1. CdAlSbTe (R3m, no. 160), CB electrons: HSE06 + SOC highest power factor over relaxation time (with a coefficient of at least 100 microvolt per K, 300 K) 1.3 ×10¹⁰ W/(m K² s), highest power factor over relaxation time (with a coefficient of at least 100 microvolt per K, 600 K) 39 ×10¹⁰ W/(m K² s)
2. Sr5As2OSe (Cmc21), at 600 K: r2SCAN+rVV10 cubic forces at classical thermal displacements percent of harmonic 26, four phonon percent of heat carrying phonons scattering 14, tunnelling percent of conductivity 35
3. Pb8Cd(BO3)6 (R-3, no. 148): HSE06 electronic permittivity 3.80, refractive index 1.95, birefringence 0.135, reflectance below the gap 0.104, electronic polarisability 58.6 Å³ per formula unit
4. Sr2BiFeO6 (P2_1/c, no. 14): r2SCAN+U (remark: without LO-TO splitting) highest zone-center phonon frequency 663 cm⁻¹